Formula & Space group & Theory & Remark & E$_f$ [eV/atom] \\
\hline
Hf3NbPd8 & Immm & vdW-DF & doubtful: it includes the strain energy of another functional's geometry & -0.65 \\
trigonal Mg$_2$CdZn$_3$Se$_6$ & P3m1 & PET-OMat-S (machine-learned potential) & - & -0.86 \\